| Formula | System | Theory | Remark | Result |
|---|---|---|---|---|
| gas-phase oxidative addition Mo(EtCp)2 + H2 → MoH2(EtCp)2 | - | transition-state theory with Eckart tunneling on ωB97M-V//ωB97X-D3(BJ) | this method missed its lab check on rates; needs a change of spin, so may be far slower; may be far slower at low pressure; a path in another spin may be far faster | log10 of the per-collision reaction efficiency for the triplet channel at 100 °C in the high-pressure limit -13.5; log10 of the per-collision reaction efficiency for the triplet channel at 200 °C in the high-pressure limit -11.2; log10 of the per-collision reaction efficiency for the triplet channel at 300 °C in the high-pressure limit -9.7; log10 of the per-collision reaction efficiency for the triplet channel at 400 °C in the high-pressure limit -8.6 |
| the gas-phase ligand exchange Cu(dmap)2 + AlH(CH3)2 → CuH(dmap) + Al(dmap)(CH3)2 | dmap: 1-dimethylamino-2-propoxide | transition-state theory with Eckart tunneling on ωB97M-V//ωB97X-D3(BJ) | not checked against measurements; in ωB97M-V at 300 °C it's limited by collisions, so only an upper bound; overstated, as the saddle lies below the reactants; the pair may be trapped as a complex | decadic logarithm of the fraction of reactive collisions in the infinite-pressure limit at 100 °C 0.0; decadic logarithm of the fraction of reactive collisions in the infinite-pressure limit at 200 °C 0.0; decadic logarithm of the fraction of reactive collisions in the infinite-pressure limit at 300 °C 0.0; decadic logarithm of the fraction of reactive collisions in the infinite-pressure limit at 400 °C 0.0 |
| reaction Pt(CH3)2(CO)2(g) + SiH3N(CH3)2(g) → Pt(N(CH3)2)(CH3)(CO)2(g) + SiH3CH3(g) (ligand exchange) | - | transition-state theory with Eckart tunneling on ωB97M-V//ωB97X-D3(BJ) | not checked against measurements | decadic logarithm of the fraction of reactive collisions in the infinite-pressure limit at 100 °C -34.1; decadic logarithm of the fraction of reactive collisions in the infinite-pressure limit at 200 °C -28.5; decadic logarithm of the fraction of reactive collisions in the infinite-pressure limit at 300 °C -24.9; decadic logarithm of the fraction of reactive collisions in the infinite-pressure limit at 400 °C -22.3 |
| the gas-phase protolysis Mo(NH2)2Cl3 + NH3 → Mo(NH2)3Cl2 + HCl | - | transition-state theory with Eckart tunneling on ωB97M-V//ωB97X-D3(BJ) | this method missed its lab check on rates | decadic logarithm of the fraction of reactive collisions in the infinite-pressure limit at 100 °C -5.5; decadic logarithm of the fraction of reactive collisions in the infinite-pressure limit at 200 °C -5.3; decadic logarithm of the fraction of reactive collisions in the infinite-pressure limit at 300 °C -5.2; decadic logarithm of the fraction of reactive collisions in the infinite-pressure limit at 400 °C -5.1 |
| protonolysis reaction SnCl4(g) + H2O2(g) → Sn(OOH)Cl3(g) + HCl(g) | - | transition-state theory with Eckart tunneling on ωB97M-V//ωB97X-D3(BJ) | this method missed its lab check on rates | decadic logarithm of the fraction of reactive collisions in the infinite-pressure limit at 100 °C -13.6; decadic logarithm of the fraction of reactive collisions in the infinite-pressure limit at 200 °C -11.6; decadic logarithm of the fraction of reactive collisions in the infinite-pressure limit at 300 °C -10.3; decadic logarithm of the fraction of reactive collisions in the infinite-pressure limit at 400 °C -9.4 |
| gas-phase ligand-exchange reaction ReF6 + SiH(CH3)3 → ReHF5 + SiF(CH3)3 | - | transition-state theory with Eckart tunneling on ωB97M-V//ωB97X-D3(BJ) | not checked against measurements; part of the path wasn't followed, so the barrier may be higher; strong spin-orbit coupling is left out | decadic logarithm of the fraction of reactive collisions in the infinite-pressure limit at 100 °C -10.4; decadic logarithm of the fraction of reactive collisions in the infinite-pressure limit at 200 °C -9.4; decadic logarithm of the fraction of reactive collisions in the infinite-pressure limit at 300 °C -8.7; decadic logarithm of the fraction of reactive collisions in the infinite-pressure limit at 400 °C -8.2 |
| the gas-phase protolysis TaCl5 + CH3SH → Ta(CH3S)Cl4 + HCl | - | transition-state theory with Eckart tunneling on ωB97M-V//ωB97X-D3(BJ) | this method missed its lab check on rates | decadic logarithm of the fraction of reactive collisions in the infinite-pressure limit at 100 °C -8.6; decadic logarithm of the fraction of reactive collisions in the infinite-pressure limit at 200 °C -7.8; decadic logarithm of the fraction of reactive collisions in the infinite-pressure limit at 300 °C -7.3; decadic logarithm of the fraction of reactive collisions in the infinite-pressure limit at 400 °C -6.9 |
| protonolysis reaction GeH(OH)3(g) + H2O(g) → Ge(OH)4(g) + H2(g) | - | transition-state theory with Eckart tunneling on ωB97M-V//ωB97X-D3(BJ) | this method missed its lab check on rates | decadic logarithm of the fraction of reactive collisions in the infinite-pressure limit at 100 °C -25.9; decadic logarithm of the fraction of reactive collisions in the infinite-pressure limit at 200 °C -21.7; decadic logarithm of the fraction of reactive collisions in the infinite-pressure limit at 300 °C -18.9; decadic logarithm of the fraction of reactive collisions in the infinite-pressure limit at 400 °C -16.8 |
| the gas-phase protolysis Al(CH3)2Cl + PH3 → Al(CH3)(PH2)Cl + CH4 | - | transition-state theory with Eckart tunneling on ωB97M-V//ωB97X-D3(BJ) | this method missed its lab check on rates | decadic logarithm of the fraction of reactive collisions in the infinite-pressure limit at 100 °C -19.0; decadic logarithm of the fraction of reactive collisions in the infinite-pressure limit at 200 °C -16.0; decadic logarithm of the fraction of reactive collisions in the infinite-pressure limit at 300 °C -13.9; decadic logarithm of the fraction of reactive collisions in the infinite-pressure limit at 400 °C -12.4 |
| protonolysis reaction AlH(CH3)(NH2)(g) + NH3(g) → AlH(NH2)2(g) + CH4(g) | - | transition-state theory with Eckart tunneling on ωB97M-V//ωB97X-D3(BJ) | this method missed its lab check on rates | decadic logarithm of the fraction of reactive collisions in the infinite-pressure limit at 100 °C -9.3; decadic logarithm of the fraction of reactive collisions in the infinite-pressure limit at 200 °C -8.3; decadic logarithm of the fraction of reactive collisions in the infinite-pressure limit at 300 °C -7.6; decadic logarithm of the fraction of reactive collisions in the infinite-pressure limit at 400 °C -7.0 |
| gas-phase abstraction Sc(Me-amd)Cp2 + CH3 → Sc(CH3NC(CH2)NCH3)Cp2 + CH4 | Me-amd: N,N'-dimethylacetamidinate | transition-state theory with Eckart tunneling on ωB97M-V//ωB97X-D3(BJ) | not checked against measurements | decadic logarithm of the fraction of reactive collisions in the infinite-pressure limit at 100 °C -10.2; decadic logarithm of the fraction of reactive collisions in the infinite-pressure limit at 200 °C -9.3; decadic logarithm of the fraction of reactive collisions in the infinite-pressure limit at 300 °C -8.6; decadic logarithm of the fraction of reactive collisions in the infinite-pressure limit at 400 °C -8.1 |
| gas-phase ligand exchange Ni(CH2CHCH2)Cp + Al(C2H5)3 → Ni(C2H5)Cp + Al(CH2CHCH2)(C2H5)2 | - | transition-state theory with Eckart tunneling on ωB97M-V//ωB97X-D3(BJ) | not checked against measurements; spin-contaminated; another path may be far faster | decadic logarithm of the fraction of reactive collisions in the infinite-pressure limit at 100 °C -17.5; decadic logarithm of the fraction of reactive collisions in the infinite-pressure limit at 200 °C -15.2; decadic logarithm of the fraction of reactive collisions in the infinite-pressure limit at 300 °C -13.6; decadic logarithm of the fraction of reactive collisions in the infinite-pressure limit at 400 °C -12.5 |
| gas-phase reaction Al(CH3)3 + HOSiH2OSiH2OH → Al(OSiH2OSiH2OH)(CH3)2 + CH4 | path: direct proton transfer from the second OH; second reactant: a molecular model of a pair of neighbouring silanols; surface modeled: silica | transition-state theory with Eckart tunneling on ωB97M-V//ωB97X-D3(BJ) | not checked against measurements; overstated, as the saddle lies below the reactants | decadic logarithm of the fraction of reactive collisions in the infinite-pressure limit at 100 °C -2.6; decadic logarithm of the fraction of reactive collisions in the infinite-pressure limit at 200 °C -3.4; decadic logarithm of the fraction of reactive collisions in the infinite-pressure limit at 300 °C -3.9; decadic logarithm of the fraction of reactive collisions in the infinite-pressure limit at 400 °C -4.2 |
| gas-phase protolysis TaH3Cp2 + N2H4 → TaH2(NH2NH)Cp2 + H2 | - | transition-state theory with Eckart tunneling on ωB97M-V//ωB97X-D3(BJ) | this method missed its lab check on rates; part of the path wasn't followed, so the barrier may be higher | decadic logarithm of the fraction of reactive collisions in the infinite-pressure limit at 100 °C -32.5; decadic logarithm of the fraction of reactive collisions in the infinite-pressure limit at 200 °C -26.7; decadic logarithm of the fraction of reactive collisions in the infinite-pressure limit at 300 °C -22.9; decadic logarithm of the fraction of reactive collisions in the infinite-pressure limit at 400 °C -20.2 |
| the gas-phase oxidative addition IrCl3 + HI → IrHCl3I | - | transition-state theory with Eckart tunneling on ωB97M-V//ωB97X-D3(BJ) | this method missed its lab check on rates; overstated, as the saddle lies below the reactants; may be far slower at low pressure; strong spin-orbit coupling is left out | decadic logarithm of the fraction of reactive collisions in the infinite-pressure limit at 100 °C -0.1; decadic logarithm of the fraction of reactive collisions in the infinite-pressure limit at 200 °C -0.5; decadic logarithm of the fraction of reactive collisions in the infinite-pressure limit at 300 °C -1.0; decadic logarithm of the fraction of reactive collisions in the infinite-pressure limit at 400 °C -1.3 |
| protonolysis reaction NbCl2F3(g) + HCl(g) → NbCl3F2(g) + HF(g) | - | transition-state theory with Eckart tunneling on ωB97M-V//ωB97X-D3(BJ) | this method missed its lab check on rates | decadic logarithm of the fraction of reactive collisions in the infinite-pressure limit at 100 °C -8.5; decadic logarithm of the fraction of reactive collisions in the infinite-pressure limit at 200 °C -7.6; decadic logarithm of the fraction of reactive collisions in the infinite-pressure limit at 300 °C -7.0; decadic logarithm of the fraction of reactive collisions in the infinite-pressure limit at 400 °C -6.5 |
| the gas-phase protolysis Hf(OH)2Cl2 + H2O → Hf(OH)3Cl + HCl | - | transition-state theory with Eckart tunneling on ωB97M-V//ωB97X-D3(BJ) | this method missed its lab check on rates | decadic logarithm of the fraction of reactive collisions in the infinite-pressure limit at 100 °C -7.1; decadic logarithm of the fraction of reactive collisions in the infinite-pressure limit at 200 °C -6.4; decadic logarithm of the fraction of reactive collisions in the infinite-pressure limit at 300 °C -6.0; decadic logarithm of the fraction of reactive collisions in the infinite-pressure limit at 400 °C -5.7 |
| the gas-phase protolysis Ta(CH3O)Br4 + CH3OH → Ta(CH3O)2Br3 + HBr | - | transition-state theory with Eckart tunneling on ωB97M-V//ωB97X-D3(BJ) | this method missed its lab check on rates; overstated, as the saddle lies below the reactants | decadic logarithm of the fraction of reactive collisions in the infinite-pressure limit at 100 °C -4.1; decadic logarithm of the fraction of reactive collisions in the infinite-pressure limit at 200 °C -4.5; decadic logarithm of the fraction of reactive collisions in the infinite-pressure limit at 300 °C -4.7; decadic logarithm of the fraction of reactive collisions in the infinite-pressure limit at 400 °C -4.8 |
| homogeneous gas reaction in which Pt(CH3)2(CO)2 oxidatively adds HBr to afford PtH(CH3)2Br(CO)2 | - | transition-state theory with Eckart tunneling on ωB97M-V//ωB97X-D3(BJ) | this method missed its lab check on rates; may be far slower at low pressure | decadic logarithm of the fraction of reactive collisions in the infinite-pressure limit at 100 °C -19.1; decadic logarithm of the fraction of reactive collisions in the infinite-pressure limit at 200 °C -15.9; decadic logarithm of the fraction of reactive collisions in the infinite-pressure limit at 300 °C -13.8; decadic logarithm of the fraction of reactive collisions in the infinite-pressure limit at 400 °C -12.3 |
| protonolysis reaction AlH(CH3)2(g) + CH3SH(g) → Al(CH3S)(CH3)2(g) + H2(g) | - | transition-state theory with Eckart tunneling on ωB97M-V//ωB97X-D3(BJ) | this method missed its lab check on rates; overstated, as the saddle lies below the reactants | decadic logarithm of the fraction of reactive collisions in the infinite-pressure limit at 100 °C -5.3; decadic logarithm of the fraction of reactive collisions in the infinite-pressure limit at 200 °C -5.3; decadic logarithm of the fraction of reactive collisions in the infinite-pressure limit at 300 °C -5.3; decadic logarithm of the fraction of reactive collisions in the infinite-pressure limit at 400 °C -5.2 |